First-principles data

With Tersoff (force field), we obtain for GeSi₂ (space group P-3m1) (+2.4% biaxial strain in the (0001) plane) a total energy per atom referenced to zero strain of 14.76 meV/atom and an average in-plane stress (tensile positive) of 4.567 GPa.
Calculations on Pt2Sn3 (space group R-3c) with DFT-r2SCAN yield an energy relative to the P63/mmc phase of 53.48 meV/atom.
Calculations on Al₂Ga₂S₅Se (space group C2) (-0.75% biaxial strain in the (001) plane) with SCAN+rVV10 yield a calculated minimum direct band gap of 1.690 eV.
Calculations on GdNbO4 (space group C2/c) with PBE0 yield a net magnetic moment μ of 1.17 μB/atom.
Calculations on Ni7AlGe2 (space group I4/mmm) (-0.75% biaxial strain in the (001) plane) with MS0 yield a N(E) within ~0.2 eV of E_F of 0.609 states/eV per atom.
Calculations on Si₅Sn (space group P2/c) with SCAN0 yield a calculated band gap of 1.53 eV.
With SevenNet-l3i5 (machine-learned potential), we obtain for HfTiCoIn (space group P4mm) (-1% uniaxial strain along [110]) a mean atomic volume of 17.6 A^3/atom.
Calculations on Te₄Ti₃ (space group R-3) with PET-OMat-S (machine-learned potential) yield a mean atomic volume of 28.7 A^3/atom.
With DFT-HSE06, we obtain for calcium carbonate (CaCO₃) (space group R32) a calculated density of 2.636 g cm⁻³, an average nearest-neighbour interatomic distance of 1.504 angstrom, a unit-cell parameter a of 4.954 angstrom, a c lattice constant of 8.901 angstrom and an average Ca-site bond length (6 nearest neighbors) of 2.381 angstrom. As measured, CaCO3 (calcite, R-3c) has a density of 2.71 g/cm³ (298 K).
Calculations on BaZnGa2 (space group Cmcm) with PET-OMAD-S (machine-learned potential) yield a shear modulus (VRH average) of 19.20 GPa, a modulus of elasticity (Hill average) of 49.89 GPa, a ν_H of 0.300, a longitudinal sound velocity v_l (polycrystalline) of 3.322 km/s, a transverse sound velocity v_t of the polycrystalline aggregate of 1.777 km/s and a θ_D from the mean sound velocity of 206.7 K.
Calculations on Ag₂AlZn₅ (space group I4/mmm) (started as I4/mmm) with DFT-PBEsol yield a formation enthalpy of 0.00 eV per atom.
With WC, we obtain for Pb₃Ti₅ (space group P6₃/mcm) a N(E) within ~0.4 eV of E_F of 1.073 states/eV per atom.